DFT results

Experiment gives Cs2ZnCl4 (Pnma) a density of 3.329 g/cm³ (pycnometry). According to r²SCAN+rVV10, beta-K2SO4-type Cs₂ZnCl₄ has a ρ_calc of 3.50 g/cm3, an energy above the convex hull of competing phases of -22 meV atom⁻¹ and a cohesive energy per atom of 3.26 eV atom⁻¹.
At the an independent-particle absorption spectrum (r²SCAN+rVV10, shifted to HSE06's gap) level, tetragonal SeBr₂Cl₂ (I-42m) shows a Δn at 589 nm of 0.206, an index of refraction n for 589 nm light of 2.50 and a calculated optical absorption edge minus bandgap of 0.16 eV.
According to PBE, hexagonal KGaGe (P6₃/mmc) has an enthalpy of formation of -0.22 eV atom⁻¹.
According to isotropic Eliashberg theory in PBEsol, hexagonal AcIr₃Al₂ (P6/mmm) has a superconducting critical temperature Tc from the isotropic Eliashberg equations of 4.5 K.
According to r2SCAN, rhombohedral K₄P₃H₇ (R3) has an enthalpy of formation of -0.31 eV atom⁻¹.
At the r²SCAN+rVV10 level, Ra2NI (P-3m1) shows a ρ_calc of 7.39 g/cm3, an energy above the convex hull of competing phases of -29 meV atom⁻¹ and a cohesive energy per atom of 3.55 eV atom⁻¹.
At the PBEsol level, rhombohedral PdCu₄Al₂ (R-3m) shows an enthalpy of formation of -0.33 eV atom⁻¹.
At the PBEsol level, rhombohedral Ti₄GaC₃ (R-3m) shows a lowest principal resistivity ρ_min at 300 K (phonon scattering only) of 14.69 micro-ohm cm, a maximum-to-minimum directional resistivity ratio of 1.78, an electron-phonon resistivity at 77 K in the Ziman approximation of 1.67 micro-ohm cm, a phonon-limited (1/ρ)(dρ/dT) at T = 300 K of 0.45 % per K, a Drude scattering time τ at 300 K of 25.3 fs and a plasma frequency (PBEsol) of 3.35 eV.